Relaxed structures from a DFT study of Mg in place of Al paired with O in place of N at the 180° domain wall on (10-10) in wurtzite AlN

They can include metastable forms and reference structures, such as a clean host or a free molecule. Learned potentials proposed many of the starting structures, and made any amorphous part.

The defect with the wall at one place (Al215MgN215O), relaxed in r2SCAN+rVV10:
432
Lattice="14.9181 0 0 0 12.4148 0 -0.0006 1.5534 24.2525" pbc="T T T"
N 2.724 2.243 0.942
Al 4.644 2.243 0.947
N 7.696 2.243 0.942
Al 9.616 2.243 0.947
N 12.668 2.243 0.942
Al 14.588 2.243 0.946
N 2.724 5.346 0.942
Al 4.644 5.346 0.947
N 7.696 5.346 0.942
Al 9.616 5.346 0.947
N 12.668 5.346 0.943
Al 14.588 5.346 0.946
N 2.724 8.449 0.942
Al 4.644 8.45 0.946
N 7.696 8.45 0.942
Al 9.616 8.45 0.947
N 12.668 8.45 0.942
Al 14.588 8.449 0.946
N 2.724 11.554 0.942
Al 4.644 11.554 0.946
N 7.696 11.554 0.942
Al 9.616 11.554 0.947
N 12.668 11.554 0.942
Al 14.588 11.554 0.945
N 0.254 0.691 1.814
Al 2.142 0.691 1.802
N 5.226 0.691 1.815
Al 7.114 0.691 1.803
N 10.198 0.691 1.817
Al 12.086 0.691 1.803
N 0.253 3.795 1.816
Al 2.142 3.795 1.803
N 5.226 3.795 1.816
Al 7.114 3.795 1.804
N 10.198 3.794 1.817
Al 12.086 3.795 1.804
N 0.253 6.898 1.816
Al 2.142 6.898 1.803
N 5.226 6.898 1.816
Al 7.114 6.898 1.804
N 10.199 6.898 1.817
Al 12.086 6.898 1.804
N 0.254 10.002 1.814
Al 2.142 10.001 1.802
N 5.226 10.002 1.815
Al 7.114 10.002 1.803
N 10.198 10.002 1.817
Al 12.086 10.002 1.803
N 2.732 0.692 3.603
Al 4.627 0.692 3.607
N 7.703 0.691 3.604
Al 9.598 0.691 3.609
N 12.676 0.691 3.604
Al 14.571 0.692 3.604
N 2.732 3.795 3.603
Al 4.627 3.795 3.608
N 7.704 3.795 3.604
Al 9.599 3.795 3.609
N 12.677 3.794 3.605
Al 14.572 3.796 3.607
N 2.732 6.897 3.603
Al 4.627 6.897 3.608
N 7.704 6.898 3.604
Al 9.599 6.898 3.609
N 12.677 6.899 3.605
Al 14.572 6.897 3.607
N 2.732 10.001 3.603
Al 4.627 10.001 3.607
N 7.703 10.002 3.604
Al 9.598 10.002 3.609
N 12.676 10.002 3.604
Al 14.571 10.001 3.604
N 0.245 2.242 4.497
Al 2.145 2.244 4.493
N 5.217 2.243 4.499
Al 7.116 2.243 4.497
N 10.19 2.243 4.501
Al 12.088 2.243 4.497
N 0.244 5.346 4.501
Al 2.144 5.346 4.497
N 5.217 5.346 4.5
Al 7.117 5.346 4.498
N 10.19 5.346 4.501
Al 12.089 5.346 4.498
Al 2.145 8.449 4.493
N 5.217 8.45 4.499
Al 7.116 8.45 4.497
N 0.245 8.45 4.497
N 10.19 8.45 4.501
Al 12.088 8.45 4.497
N 0.246 11.554 4.494
Al 2.145 11.554 4.491
N 5.217 11.554 4.498
Al 7.116 11.554 4.496
N 10.188 11.554 4.501
Al 12.086 11.554 4.494
N 2.73 2.245 6.288
Al 4.628 2.246 6.29
N 7.701 2.243 6.291
Al 9.599 2.244 6.293
N 12.676 2.24 6.293
Al 14.573 2.248 6.284
N 2.729 5.347 6.291
Al 4.628 5.347 6.292
N 7.702 5.347 6.292
Al 9.6 5.347 6.294
N 12.676 5.347 6.293
Al 14.573 5.347 6.294
N 2.73 8.448 6.288
Al 4.628 8.447 6.29
Al 9.599 8.449 6.293
Al 14.572 8.445 6.284
N 7.701 8.451 6.291
N 12.677 8.453 6.293
N 2.729 11.554 6.288
Al 4.628 11.554 6.289
N 7.699 11.554 6.292
Al 9.598 11.554 6.293
N 12.676 11.554 6.289
Al 14.57 11.554 6.278
N 0.247 0.688 7.178
Al 2.147 0.694 7.175
N 5.21 0.692 7.185
Al 7.109 0.692 7.184
N 10.188 0.692 7.189
Al 12.084 0.688 7.185
N 0.243 3.792 7.188
Al 2.142 3.796 7.186
N 5.215 3.795 7.187
Al 7.114 3.795 7.187
N 10.189 3.794 7.188
Al 12.086 3.794 7.188
N 0.243 6.901 7.188
Al 2.142 6.897 7.186
N 5.215 6.898 7.187
Al 7.114 6.898 7.187
N 10.189 6.899 7.188
Al 12.086 6.899 7.188
N 0.247 10.005 7.178
Al 2.147 9.999 7.175
N 5.21 10.002 7.185
Al 7.109 10.001 7.184
N 10.188 10.002 7.189
Al 12.084 10.005 7.185
Al 14.569 0.727 8.943
Al 14.569 9.966 8.943
N 2.721 0.693 8.974
Al 4.633 0.697 8.98
N 7.687 0.693 8.977
Al 9.584 0.693 8.979
N 12.692 0.677 8.981
N 2.727 3.795 8.977
Al 4.628 3.797 8.982
N 7.702 3.795 8.978
Al 9.601 3.794 8.983
N 12.677 3.79 8.979
Al 14.575 3.794 8.983
N 2.727 6.899 8.977
Al 4.628 6.896 8.982
N 7.702 6.898 8.978
Al 9.601 6.9 8.983
N 12.677 6.903 8.979
Al 14.575 6.899 8.983
N 2.72 10.001 8.974
Al 4.633 9.997 8.98
N 7.687 10.001 8.977
Al 9.584 10.001 8.979
N 12.692 10.017 8.981
O 0.305 11.554 9.724
N 0.245 2.227 9.877
Al 2.145 2.249 9.88
N 5.212 2.245 9.873
Al 7.107 2.246 9.871
N 10.187 2.238 9.873
Al 12.083 2.24 9.877
N 0.242 5.347 9.873
Al 2.14 5.347 9.874
N 5.216 5.347 9.875
Al 7.112 5.347 9.871
N 10.188 5.347 9.874
Al 12.083 5.347 9.871
Al 2.145 8.445 9.88
N 5.212 8.449 9.873
Al 7.107 8.447 9.871
N 0.245 8.467 9.877
N 10.187 8.456 9.873
Al 12.083 8.454 9.877
Al 2.203 11.554 9.857
N 5.199 11.554 9.877
Al 7.105 11.554 9.875
N 10.159 11.554 9.859
Al 12.046 11.554 9.88
N 12.571 11.554 11.646
Al 4.631 2.247 11.679
N 7.703 2.245 11.661
Al 9.591 2.244 11.679
N 12.675 2.248 11.663
N 2.752 2.252 11.66
Al 14.566 2.257 11.697
N 2.741 5.347 11.663
Al 4.627 5.347 11.679
N 7.71 5.347 11.662
Al 9.597 5.347 11.677
N 12.675 5.347 11.662
Al 14.564 5.347 11.676
N 2.752 8.441 11.66
Al 4.631 8.447 11.679
N 7.703 8.449 11.661
Al 9.591 8.45 11.679
N 12.675 8.446 11.663
Al 14.566 8.436 11.697
N 2.701 11.554 11.656
Al 4.611 11.554 11.683
N 7.708 11.554 11.662
Al 9.607 11.554 11.68
Mg 14.576 11.554 11.717
N 0.234 3.816 12.537
Al 2.152 3.797 12.534
N 5.212 3.797 12.541
Al 7.13 3.797 12.536
N 10.174 3.796 12.541
Al 12.094 3.796 12.535
N 0.234 6.878 12.537
Al 2.152 6.897 12.534
N 5.212 6.897 12.541
Al 7.13 6.897 12.536
N 10.174 6.898 12.541
Al 12.094 6.898 12.535
Al 2.143 9.979 12.549
N 5.203 10.005 12.539
Al 7.129 10.004 12.535
N 10.156 9.993 12.549
Al 12.086 10.007 12.529
Al 2.143 13.129 12.549
N 5.203 13.104 12.539
Al 7.129 13.104 12.535
N 10.156 13.116 12.549
Al 12.086 13.101 12.529
N 0.274 9.895 12.587
N 0.274 13.214 12.587
Al 0.333 3.794 14.418
N 2.255 3.794 14.412
Al 5.31 3.797 14.421
N 7.23 3.796 14.413
Al 10.278 3.794 14.421
N 12.198 3.795 14.412
Al 0.333 6.9 14.418
N 2.255 6.901 14.412
Al 5.31 6.897 14.421
N 7.23 6.898 14.413
Al 10.278 6.9 14.421
N 12.198 6.899 14.412
Al 0.349 9.988 14.427
N 2.281 10.006 14.429
Al 5.303 10.002 14.421
N 7.224 10.001 14.412
Al 10.276 10.002 14.422
N 12.194 10.002 14.412
Al 0.349 13.121 14.427
N 2.281 13.103 14.429
Al 5.303 13.107 14.421
N 7.224 13.108 14.412
Al 10.276 13.107 14.422
N 12.194 13.108 14.412
Al 2.841 2.245 15.283
N 4.73 2.248 15.291
Al 7.808 2.243 15.278
N 9.695 2.245 15.292
Al 12.783 2.241 15.276
N 14.67 2.252 15.304
Al 2.834 5.347 15.276
N 4.724 5.347 15.288
Al 7.811 5.347 15.278
N 9.698 5.347 15.289
Al 12.783 5.347 15.276
N 14.67 5.347 15.289
Al 2.841 8.449 15.283
N 4.73 8.446 15.291
N 9.695 8.449 15.292
N 14.67 8.443 15.304
Al 7.808 8.451 15.278
Al 12.784 8.453 15.276
Al 2.848 11.555 15.289
N 4.736 11.555 15.294
Al 7.805 11.555 15.277
N 9.692 11.555 15.29
Al 12.788 11.555 15.268
N 14.677 11.555 15.286
Al 0.352 2.247 17.088
N 2.248 2.246 17.082
Al 5.325 2.244 17.084
N 7.22 2.244 17.078
Al 10.296 2.244 17.083
N 12.191 2.244 17.077
Al 0.35 5.347 17.082
N 2.246 5.347 17.077
Al 5.323 5.347 17.082
N 7.219 5.347 17.076
Al 10.297 5.347 17.083
N 12.192 5.347 17.076
Al 0.351 8.448 17.088
N 2.248 8.449 17.082
Al 5.325 8.45 17.084
N 7.22 8.451 17.078
Al 10.296 8.451 17.083
N 12.191 8.45 17.077
Al 0.352 11.555 17.08
N 2.248 11.555 17.085
Al 5.327 11.555 17.086
N 7.221 11.555 17.079
Al 10.298 11.555 17.08
N 12.193 11.555 17.073
Al 2.834 3.797 17.971
N 4.733 3.796 17.975
Al 7.807 3.796 17.97
N 9.705 3.796 17.974
Al 12.78 3.795 17.969
N 14.678 3.798 17.979
Al 2.834 6.898 17.971
N 4.733 6.898 17.975
Al 7.807 6.899 17.97
N 9.705 6.898 17.974
Al 12.78 6.899 17.969
N 14.678 6.897 17.979
Al 2.834 10.002 17.972
N 4.734 10.002 17.975
Al 7.808 10.003 17.97
N 9.706 10.003 17.973
Al 12.78 10.004 17.967
N 14.679 10.003 17.975
Al 2.834 13.107 17.972
N 4.734 13.107 17.975
Al 7.808 13.106 17.97
N 9.706 13.106 17.973
Al 12.78 13.106 17.967
N 14.679 13.106 17.975
Al 0.348 3.797 19.769
N 2.247 3.797 19.767
Al 5.32 3.796 19.767
N 7.219 3.796 19.765
Al 10.293 3.796 19.766
N 12.191 3.796 19.765
Al 0.348 6.898 19.769
N 2.247 6.898 19.767
Al 5.321 6.899 19.767
N 7.219 6.899 19.765
Al 10.293 6.899 19.766
N 12.191 6.899 19.765
Al 0.348 10.003 19.767
N 2.247 10.002 19.767
Al 5.321 10.003 19.767
N 7.219 10.003 19.765
Al 10.294 10.003 19.766
N 12.192 10.003 19.764
Al 0.348 13.106 19.767
N 2.247 13.107 19.767
Al 5.321 13.107 19.767
N 7.219 13.107 19.765
Al 10.294 13.107 19.766
N 12.192 13.107 19.764
Al 2.838 2.244 20.654
N 4.733 2.244 20.661
Al 7.811 2.244 20.653
N 9.706 2.244 20.661
Al 12.783 2.244 20.652
N 14.678 2.244 20.662
Al 2.838 5.348 20.655
N 4.733 5.348 20.662
Al 7.811 5.347 20.653
N 9.706 5.348 20.661
Al 12.783 5.348 20.653
N 14.678 5.348 20.664
Al 2.838 8.451 20.654
N 4.733 8.451 20.661
Al 7.811 8.451 20.653
N 9.706 8.451 20.661
Al 12.783 8.451 20.652
N 14.678 8.451 20.662
Al 2.838 11.555 20.654
N 4.733 11.555 20.661
Al 7.811 11.555 20.653
N 9.706 11.555 20.661
Al 12.783 11.555 20.652
N 14.678 11.555 20.662
N 2.239 2.244 22.45
N 7.212 2.244 22.449
N 12.184 2.244 22.448
N 7.212 5.348 22.449
N 12.184 5.348 22.449
N 2.239 8.451 22.45
N 7.212 8.451 22.449
N 12.184 8.451 22.448
N 2.239 11.555 22.45
N 7.212 11.555 22.449
N 12.184 11.555 22.448
Al 0.351 2.244 22.458
Al 5.324 2.244 22.458
Al 10.297 2.244 22.458
Al 0.351 5.348 22.459
N 2.239 5.348 22.45
Al 5.324 5.348 22.459
Al 10.296 5.348 22.458
Al 0.351 8.451 22.458
Al 5.324 8.451 22.458
Al 10.297 8.451 22.458
Al 0.351 11.555 22.458
Al 5.324 11.555 22.458
Al 10.297 11.555 22.458
Al 2.823 3.796 23.315
N 4.743 3.796 23.323
Al 7.795 3.796 23.315
N 9.715 3.796 23.323
Al 12.767 3.796 23.315
N 14.687 3.796 23.323
Al 2.823 6.9 23.315
N 4.743 6.899 23.323
Al 7.795 6.9 23.315
N 9.715 6.9 23.323
Al 12.767 6.9 23.315
N 14.687 6.9 23.323
Al 2.822 10.003 23.315
N 4.743 10.003 23.323
Al 7.795 10.003 23.315
N 9.715 10.003 23.323
Al 12.767 10.003 23.314
N 14.687 10.003 23.323
Al 2.822 13.107 23.315
N 4.743 13.107 23.323
Al 7.795 13.107 23.315
N 9.715 13.107 23.323
Al 12.767 13.107 23.314
N 14.687 13.107 23.322

The defect with the wall at one place (Al215MgN215O), relaxed in r2SCAN+rVV10:
432
Lattice="14.9181 0 0 0 12.4148 0 -0.0006 1.5534 24.2525" pbc="T T T"
N 2.724 2.243 0.942
Al 4.644 2.243 0.946
N 7.696 2.243 0.942
Al 9.616 2.243 0.947
N 12.669 2.243 0.943
Al 14.588 2.243 0.947
N 2.724 5.346 0.941
Al 4.644 5.346 0.946
N 7.696 5.346 0.942
Al 9.616 5.346 0.947
N 12.669 5.346 0.943
Al 14.588 5.346 0.947
N 2.724 8.449 0.942
Al 4.644 8.45 0.946
N 7.696 8.45 0.942
Al 9.616 8.45 0.947
N 12.669 8.45 0.942
Al 14.588 8.449 0.946
N 2.724 11.554 0.942
Al 4.644 11.554 0.946
N 7.696 11.554 0.942
Al 9.616 11.554 0.947
N 12.669 11.554 0.942
Al 14.588 11.554 0.946
N 0.254 0.691 1.814
Al 2.142 0.691 1.802
N 5.226 0.691 1.815
Al 7.114 0.691 1.803
N 10.198 0.691 1.817
Al 12.086 0.691 1.803
N 0.254 3.795 1.816
Al 2.142 3.795 1.803
N 5.227 3.795 1.815
Al 7.115 3.795 1.804
N 10.199 3.794 1.817
Al 12.086 3.795 1.805
N 0.254 6.898 1.816
Al 2.142 6.898 1.803
N 5.227 6.898 1.815
Al 7.115 6.898 1.804
N 10.199 6.898 1.817
Al 12.086 6.898 1.805
N 0.254 10.002 1.814
Al 2.142 10.001 1.802
N 5.226 10.002 1.815
Al 7.114 10.002 1.803
N 10.198 10.002 1.817
Al 12.086 10.002 1.803
N 2.732 0.692 3.603
Al 4.628 0.692 3.607
N 7.704 0.691 3.604
Al 9.599 0.691 3.609
N 12.677 0.691 3.604
Al 14.572 0.692 3.604
N 2.732 3.795 3.603
Al 4.628 3.795 3.607
N 7.704 3.795 3.604
Al 9.599 3.795 3.609
N 12.677 3.794 3.606
Al 14.572 3.796 3.607
N 2.732 6.897 3.603
Al 4.628 6.897 3.607
N 7.704 6.898 3.604
Al 9.599 6.898 3.609
N 12.677 6.898 3.606
Al 14.572 6.897 3.607
N 2.732 10.001 3.602
Al 4.628 10.001 3.607
N 7.704 10.002 3.604
Al 9.599 10.002 3.609
N 12.677 10.002 3.604
Al 14.572 10.001 3.604
N 0.246 2.243 4.497
Al 2.146 2.244 4.493
N 5.218 2.243 4.499
Al 7.117 2.243 4.497
N 10.19 2.243 4.501
Al 12.088 2.243 4.497
N 0.245 5.346 4.502
Al 2.145 5.346 4.497
N 5.218 5.346 4.5
Al 7.117 5.346 4.498
N 10.191 5.346 4.501
Al 12.089 5.346 4.499
Al 2.146 8.449 4.493
N 5.218 8.45 4.499
Al 7.117 8.45 4.497
N 0.246 8.45 4.497
N 10.19 8.45 4.501
Al 12.088 8.45 4.497
N 0.246 11.554 4.494
Al 2.146 11.554 4.491
N 5.218 11.554 4.498
Al 7.117 11.554 4.496
N 10.189 11.554 4.501
Al 12.087 11.554 4.494
N 2.731 2.245 6.288
Al 4.629 2.246 6.29
N 7.702 2.243 6.291
Al 9.6 2.244 6.292
N 12.677 2.24 6.293
Al 14.573 2.248 6.283
N 2.73 5.347 6.291
Al 4.629 5.347 6.292
N 7.703 5.347 6.292
Al 9.601 5.347 6.293
N 12.677 5.347 6.294
Al 14.574 5.347 6.294
N 2.731 8.448 6.288
Al 4.629 8.447 6.29
Al 9.6 8.449 6.292
Al 14.573 8.445 6.283
N 7.702 8.45 6.291
N 12.677 8.453 6.293
N 2.73 11.554 6.287
Al 4.629 11.554 6.288
N 7.7 11.554 6.292
Al 9.598 11.554 6.293
N 12.677 11.554 6.289
Al 14.571 11.554 6.277
N 0.249 0.689 7.177
Al 2.149 0.694 7.175
N 5.211 0.692 7.185
Al 7.11 0.692 7.185
N 10.189 0.692 7.188
Al 12.085 0.689 7.186
N 0.244 3.792 7.189
Al 2.143 3.796 7.187
N 5.216 3.795 7.188
Al 7.115 3.795 7.188
N 10.19 3.794 7.188
Al 12.088 3.794 7.189
N 0.244 6.901 7.189
Al 2.143 6.897 7.187
N 5.216 6.898 7.188
Al 7.115 6.898 7.188
N 10.19 6.899 7.188
Al 12.087 6.899 7.189
N 0.249 10.005 7.177
Al 2.149 9.999 7.175
N 5.211 10.002 7.185
Al 7.11 10.001 7.185
N 10.189 10.001 7.188
Al 12.085 10.005 7.186
Al 14.569 0.728 8.941
Al 14.569 9.966 8.941
N 2.723 0.693 8.974
Al 4.634 0.697 8.979
N 7.688 0.693 8.977
Al 9.584 0.693 8.977
N 12.694 0.676 8.982
N 2.728 3.795 8.978
Al 4.628 3.797 8.981
N 7.703 3.795 8.979
Al 9.602 3.794 8.981
N 12.678 3.79 8.98
Al 14.575 3.794 8.983
N 2.728 6.898 8.978
Al 4.628 6.896 8.981
N 7.703 6.898 8.979
Al 9.602 6.899 8.981
N 12.678 6.903 8.98
Al 14.575 6.899 8.983
N 2.722 10.001 8.974
Al 4.634 9.997 8.979
N 7.688 10.001 8.977
Al 9.584 10 8.977
N 12.694 10.017 8.982
O 0.306 11.554 9.72
N 0.248 2.225 9.878
Al 2.149 2.249 9.884
N 5.214 2.245 9.873
Al 7.111 2.246 9.876
N 10.189 2.238 9.873
Al 12.087 2.239 9.883
N 0.244 5.347 9.875
Al 2.143 5.347 9.88
N 5.217 5.347 9.876
Al 7.115 5.347 9.877
N 10.19 5.347 9.874
Al 12.087 5.347 9.877
Al 2.149 8.445 9.884
N 5.214 8.449 9.873
Al 7.111 8.447 9.876
N 0.248 8.468 9.878
N 10.189 8.455 9.873
Al 12.087 8.454 9.883
Al 2.207 11.554 9.86
N 5.2 11.554 9.877
Al 7.109 11.554 9.88
N 10.159 11.554 9.857
Al 12.048 11.554 9.885
Al 4.635 2.246 11.674
N 7.697 2.245 11.665
Al 9.597 2.244 11.672
N 12.671 2.247 11.667
N 2.745 2.252 11.664
Al 14.574 2.255 11.693
N 2.735 5.347 11.667
Al 4.631 5.347 11.674
N 7.704 5.347 11.667
Al 9.602 5.347 11.671
N 12.671 5.347 11.666
Al 14.569 5.347 11.673
N 2.745 8.442 11.664
Al 4.635 8.447 11.674
N 7.697 8.449 11.665
Al 9.597 8.45 11.672
N 12.672 8.446 11.667
Al 14.574 8.439 11.693
N 2.694 11.554 11.66
Al 4.616 11.554 11.678
N 7.704 11.554 11.666
Al 9.616 11.554 11.673
N 12.562 11.554 11.651
Mg 14.585 11.554 11.7
N 0.244 3.815 12.564
Al 2.137 3.797 12.561
N 5.22 3.797 12.567
Al 7.114 3.796 12.562
N 10.186 3.796 12.564
Al 12.082 3.795 12.56
N 0.244 6.879 12.564
Al 2.137 6.897 12.561
N 5.22 6.897 12.567
Al 7.114 6.897 12.562
N 10.186 6.897 12.564
Al 12.082 6.899 12.56
N 0.283 9.896 12.617
Al 2.13 9.979 12.575
N 5.213 10.005 12.564
Al 7.114 10.005 12.56
N 10.171 9.992 12.57
Al 12.074 10.008 12.555
Al 2.13 13.129 12.575
N 5.213 13.103 12.564
Al 7.114 13.104 12.56
N 10.171 13.117 12.57
Al 12.074 13.1 12.555
N 0.283 13.212 12.617
N 2.737 3.794 14.355
Al 4.625 3.795 14.367
N 7.712 3.796 14.354
Al 9.6 3.795 14.366
N 12.682 3.796 14.352
Al 14.573 3.796 14.367
N 2.737 6.9 14.355
Al 4.625 6.899 14.367
N 7.712 6.898 14.354
Al 9.6 6.899 14.366
N 12.682 6.898 14.352
Al 14.573 6.898 14.367
N 2.75 10.002 14.364
Al 4.63 10.002 14.371
N 7.707 10.002 14.355
Al 9.596 10.001 14.367
N 12.681 10.001 14.352
Al 14.576 9.988 14.365
N 2.75 13.107 14.364
Al 4.63 13.106 14.371
N 7.707 13.107 14.355
Al 9.596 13.108 14.367
N 12.681 13.108 14.352
Al 14.576 13.12 14.364
Al 2.149 2.242 15.227
N 5.212 2.246 15.229
Al 7.129 2.245 15.224
N 10.179 2.245 15.231
Al 12.102 2.242 15.222
N 0.233 5.347 15.234
Al 2.152 5.347 15.224
N 5.208 5.347 15.229
Al 7.128 5.347 15.223
N 10.181 5.347 15.229
Al 12.102 5.347 15.222
N 5.212 8.448 15.229
Al 7.129 8.449 15.224
N 10.179 8.449 15.231
Al 2.149 8.452 15.227
Al 12.102 8.452 15.222
N 0.233 11.554 15.228
Al 2.153 11.554 15.222
N 5.214 11.554 15.23
Al 7.13 11.555 15.225
N 10.178 11.554 15.228
Al 12.104 11.554 15.218
N 0.23 2.255 15.251
N 0.23 8.439 15.251
Al 0.335 2.247 17.117
N 2.257 2.244 17.107
Al 5.307 2.244 17.108
N 7.228 2.244 17.103
Al 10.281 2.244 17.108
N 12.2 2.244 17.102
Al 0.334 5.347 17.111
N 2.255 5.347 17.103
Al 5.307 5.347 17.107
N 7.227 5.347 17.101
Al 10.281 5.347 17.107
N 12.201 5.347 17.102
Al 0.335 8.448 17.117
N 2.257 8.45 17.107
Al 5.307 8.451 17.108
N 7.228 8.451 17.103
Al 10.281 8.45 17.108
N 12.2 8.45 17.102
Al 0.333 11.555 17.105
N 2.254 11.555 17.103
Al 5.309 11.555 17.108
N 7.229 11.555 17.103
Al 10.281 11.555 17.105
N 12.2 11.555 17.1
Al 2.837 3.796 17.965
N 4.726 3.796 17.977
Al 7.81 3.796 17.964
N 9.697 3.796 17.977
Al 12.783 3.796 17.965
N 14.67 3.798 17.984
Al 2.837 6.899 17.965
N 4.726 6.899 17.977
Al 7.81 6.899 17.964
N 9.697 6.899 17.977
Al 12.783 6.899 17.965
N 14.67 6.896 17.984
Al 2.837 10.004 17.964
N 4.726 10.003 17.976
Al 7.811 10.003 17.964
N 9.698 10.003 17.976
Al 12.783 10.003 17.962
N 14.67 10.003 17.98
Al 2.837 13.105 17.964
N 4.726 13.106 17.976
Al 7.811 13.107 17.964
N 9.698 13.107 17.976
Al 12.783 13.106 17.962
N 14.67 13.106 17.98
Al 0.35 3.797 19.775
N 2.246 3.796 19.767
Al 5.322 3.796 19.771
N 7.219 3.796 19.764
Al 10.295 3.796 19.771
N 12.191 3.796 19.765
Al 0.35 6.898 19.775
N 2.246 6.899 19.767
Al 5.322 6.899 19.771
N 7.219 6.899 19.764
Al 10.295 6.899 19.771
N 12.191 6.899 19.765
Al 0.35 10.004 19.772
N 2.246 10.003 19.766
Al 5.322 10.003 19.77
N 7.219 10.003 19.764
Al 10.295 10.003 19.77
N 12.191 10.003 19.764
Al 0.35 13.106 19.772
N 2.246 13.107 19.766
Al 5.322 13.107 19.77
N 7.219 13.107 19.764
Al 10.295 13.107 19.77
N 12.191 13.107 19.764
Al 2.836 2.244 20.652
N 4.733 2.244 20.661
Al 7.809 2.244 20.651
N 9.705 2.244 20.661
Al 12.781 2.244 20.651
N 14.678 2.243 20.662
Al 2.837 5.348 20.653
N 4.733 5.347 20.661
Al 7.809 5.347 20.652
N 9.705 5.347 20.661
Al 12.781 5.348 20.653
N 14.677 5.348 20.665
Al 2.836 8.451 20.652
N 4.733 8.451 20.66
Al 7.809 8.451 20.651
N 9.705 8.451 20.661
Al 12.781 8.451 20.651
N 14.678 8.451 20.662
Al 2.836 11.555 20.652
N 4.733 11.555 20.66
Al 7.809 11.555 20.651
N 9.705 11.555 20.66
Al 12.781 11.555 20.651
N 14.678 11.555 20.663
N 2.239 2.244 22.449
N 7.212 2.244 22.448
N 12.184 2.244 22.449
N 2.239 5.348 22.45
N 7.212 5.348 22.449
N 12.184 5.348 22.45
N 2.239 8.451 22.449
N 7.212 8.451 22.448
N 12.184 8.451 22.449
N 2.239 11.555 22.449
N 7.212 11.555 22.448
N 12.184 11.555 22.449
Al 0.351 2.244 22.459
Al 5.324 2.244 22.458
Al 10.296 2.244 22.458
Al 0.351 5.348 22.461
Al 5.324 5.348 22.459
Al 10.296 5.348 22.459
Al 0.351 8.451 22.459
Al 5.324 8.451 22.458
Al 10.296 8.451 22.459
Al 0.351 11.555 22.459
Al 5.324 11.555 22.458
Al 10.296 11.555 22.458
Al 2.822 3.796 23.315
N 4.742 3.796 23.322
Al 7.795 3.796 23.315
N 9.715 3.796 23.323
Al 12.767 3.796 23.315
N 14.687 3.795 23.323
Al 2.822 6.9 23.314
N 4.743 6.9 23.322
Al 7.795 6.9 23.315
N 9.715 6.9 23.323
Al 12.767 6.9 23.315
N 14.687 6.9 23.324
Al 2.822 10.003 23.314
N 4.742 10.003 23.322
Al 7.795 10.003 23.315
N 9.715 10.003 23.323
Al 12.767 10.003 23.315
N 14.687 10.003 23.323
Al 2.822 13.107 23.314
N 4.742 13.107 23.322
Al 7.795 13.107 23.314
N 9.715 13.107 23.323
Al 12.767 13.107 23.314
N 14.687 13.107 23.323
